amorphous In3GaZn2O8 capped with amorphous HfO2, Zn atom (bonded to 3 O at 1.91 to 2.01 Å and 1 N at 2.07 Å; bonded to the added N; 1.4 Å into the amorphous In3GaZn2O8 from the interface) at N on O's site with added H (charge 0; 2.4 Å into the amorphous In3GaZn2O8 from the interface) in a stack / HSE06 hybrid DFT (remark: one small model of the interface; a lower structure may be missing) / net charge on Zn from ground-state IAO population analysis 1.52 e
beta-silicon nitride, C–C defect pair (C_Si–C_N), charge 0, spin 1/2, on the N site with 3 Si at a mean 1.73 Å, about Cs symmetry, nucleus: N with 3 Si at 1.73 to 1.74 Å, 2.93 Å from the atom with the most spin, mean of 2 alike / r2SCAN on HSE06 geometries / e²Qq/h (¹⁴N) -2.23 MHz / spin density integrated over the atom's Voronoi cell 0.011 electrons
Al on Hf's site in a stack of monoclinic HfO2(010) between TiN(001) electrodes, 3.3 angstrom from the electrode's outer atomic plane at interface no. 1, inside monoclinic HfO2, bonding partners 7 O, 9.4×10¹³ per square centimetre / LAK (remark: one site in one model; not checked against measurements) / ΔH_f at the electrode Fermi level vs. fcc Al and hcp Hf 1.12 eV
gaseous As2H4, name: diarsane / PBE0-D3(BJ)//ωB97X-D3(BJ) / ionisation energy (vertical) 8.96 eV / adiabatic IP 8.67 eV
gaseous GaH2(NH2), name: amidodihydridogallium / CCSD(T)//ωB97X-D3(BJ) (remark: not checked against measurements; the ion is at best metastable) / adiabatic electron affinity (AEA) -0.16 eV / anion VDE 0.57 eV
4H-silicon carbide, B replacing C (B_C), 4H polytype, charge -1, C3v symmetry, atom: the defect's B, with 4 Si as neighbours / r2SCAN meta-GGA / Einstein wavenumber ν̃_E in the stiffest direction with the remaining atoms held fixed 819 cm-1 / ν̃_E (intermediate-stiffness axis, all other atoms fixed) 815 cm-1 / lowest vibrational wavenumber from the single-atom partial Hessian (all other atoms frozen) 812 cm-1
amorphous form of InGaZnO4, O atom (bonded to 1 In, 1 Ga and 2 Zn; 3.55 Å from the defect) at interstitial H (charge +1; as a hydroxyl; nearest metals Zn at 2.5 Å, Ga at 2.5 Å, In at 2.6 Å, Zn at 2.6 Å and In at 2.9 Å) / r2SCAN meta-GGA (remark: such values missed their lab check; a learned potential made the glass; includes a lasting rearrangement of the glass) / oxygen-17 quadrupolar coupling C_Q -1.21 MHz / electric field gradient asymmetry parameter 0.26
adsorbed Si2H6 + adsorbed F → adsorbed SiH3SiH2 + adsorbed HF on Si-terminated C54-TiSi2(111) / r2SCAN+rVV10//rev-vdW-DF2 (remark: the same calculation in rev-vdW-DF2 missed its lab check) / activation energy relative to the separately adsorbed reactants 1.80 eV